r2SCAN+rVV10 predicts that ordered InAs0.2P0.8 (space group I-4) has a mean atomic volume of 26.0 Å³ per atom.

r2SCAN+U gives HfNi2O4 (space group I41/amd) a computed band-gap energy of 3.34 eV.

r²SCAN gives IrMn2 (space group I41/amd) a largest local moment of 3.63 μB, a μ_0M_s of 0.00 T, an abs(P(E_F)) of 0.00 % and a ferromagnetic stabilization energy relative to the lowest competing magnetic order of -421 meV per magnetic atom.

r2SCAN+U gives alpha-nickel(II) molybdate a formation enthalpy of -1.74 eV/atom. In the lab, it shows a formation enthalpy of -251.3 kcal/mol (298 K).